Simulation summary

Task: estimate the HSE06 result for the La-Sn compound LaSn (space group No. 63).
Answer: calculated Eg 0.0 eV

Q: What does sX-LDA give for AlGaNP (space group No. 160) (at 6 GPa)?
A: The calculated Eg is 0.0 eV.

Experiment gives Si2Te3 (P-31c) a band gap of 2.2 eV.
Task: estimate the HSE06 result for Si2Te3 (space group R-3m).
Answer: calculated Eg 0.0 eV

Measurements on In0.8Ga0.2P (alloy, F-43m) find a band gap of 1.54 eV (single crystal, 300 K, direct, absorption).
Q: What does HSE06 give for ordered In0.8Ga0.2P (space group No. 160)?
A: The calculated Eg is 1.3 eV.

Q: What does WC give for the Ru-Al compound RuAl7 (space group No. 10)?
A: The calculated Eg is 0.0 eV.

Q: What does DD-r²SCANH give for C4Si3Ti (space group No. 115) (at 8 GPa)?
A: The calculated Eg is 1.9 eV.

Task: estimate the PBEsol result for the calcium tin selenide Ca2SnSe3 (space group No. 164).
Answer: calculated Eg 1.2 eV

When unstrained CeO2 (cubic, Fm-3m) is measured, the band gap is 3.2 eV.
Task: estimate the DD-r²SCANH result for ceria (CeO2) (space group Fm-3m) (+1% biaxial strain in the (001) plane).
Answer: calculated Eg 3.2 eV

Task: estimate the B3LYP result for Y5InN6 (space group P2/m).
Answer: calculated Eg 2.1 eV

Q: What does r2SCAN give for the cadmium mercury selenide Cd2HgSe3 (space group No. 9) (+1.5% biaxial strain in the (001) plane, other dimensions held)?
A: The calculated Eg is 0.4 eV.

Q: What does r²SCAN50 give for MgLiCuSnSe4 (space group I-4)?
A: The calculated Eg is 4.5 eV.

Task: estimate the r2SCAN result for TaIrCoAl (space group R3m) (-2% biaxial strain in the (110) plane).
Answer: calculated Eg 0.4 eV

Q: What does PBEsol give for the cesium gold arsenide Cs2AuAs (space group No. 63)?
A: The calculated Eg is 0.7 eV.

Q: What does r²SCAN+D3(BJ) give for PSbSe2Te (space group No. 8)?
A: The calculated Eg is 0.1 eV.

Task: estimate the HISS result for the Ti-Re-Ni compound Ti3ReNi2 (space group No. 123).
Answer: calculated Eg 0.0 eV

Task: estimate the PBEsol+D3 result for AlBInP3 (space group No. 8).
Answer: calculated Eg 0.5 eV